Simulation summary

Compound, Space group, System, Method, Result
dysprosium sulfide (Dy5S7), No. 12, -, "r2SCAN+rVV10, from the Fermi surface", mean plasma frequency 2.24 eV
magnesium cadmium telluride (MgCdTe4), No. 148, "temperature: 900, bands: hse06, carriers: electrons, doping: 19", "AMSET without the carriers' screening of phonons (r2SCAN's bands fitted to HSE06's, with spin-orbit coupling)", mobility of electrons at 900 K by AMSET 6 cm²/(V s); mobility of electrons at 900 K by AMSET along the second-best axis 6 cm²/(V s); share of polar phonons in the pure crystal's scattering of electrons at 900 K 96 %; rate at which polar phonons scatter electrons in the pure crystal at 900 K 241.3 per ps; mobility with 10¹⁹ electrons per cm³ at 900 K by AMSET 5 cm²/(V s); conductivity with 10¹⁹ electrons per cm³ at 900 K by AMSET 8 S/cm